Within r2SCAN+rVV10, the thallium copper hafnium oxide Tl2Cu2HfO4 (C2/m, #12) is found to have a net magnetic moment μ of 0.00 Bohr magnetons per atom.

Within r²SCAN, Fe4As3P2S3 (P1, #1) is found to have a net magnetic moment μ of 0.00 Bohr magnetons per atom.

Within r2SCAN+rVV10, the rubidium nickel arsenide RbNi2As4 (I4/mmm, #139) is found to have a net magnetic moment μ of 0.00 Bohr magnetons per atom.

Mn2RbP2H (Cmcm, #63) was studied in r²SCAN, where its net magnetic moment μ equals 0.00 Bohr magnetons per atom.

Within HSE06+D3, the copper palladium iodide Cu2PdI4 (I4/m, #87) is found to have a net magnetic moment μ of 0.00 Bohr magnetons per atom.

Within GGA-PBE, Ti2VB2 (P4/mbm) is found to have a net magnetic moment μ of 0.00 Bohr magnetons per atom.

Li8Pd9Pb3 intermetallic (R-3m, #166) was studied in r²SCAN, where its net magnetic moment μ equals 0.00 Bohr magnetons per atom.

Within r²SCAN, the lithium tantalum oxide Li3TaO4 (I-42m, #121) is found to have a net magnetic moment μ of 0.00 Bohr magnetons per atom.